First-principles data

Calculations on cubic VCr in Pm-3m with DFT (LDA) (remark: doubtful) yield a ΔH_mix from the Im-3m end members V and Cr of -83.50 meV/atom. With DFT (LDA), we obtain for cubic VCr3 in Fm-3m (remark: doubtful) a ΔH_mix from the Im-3m end members V and Cr of -69.11 meV/atom.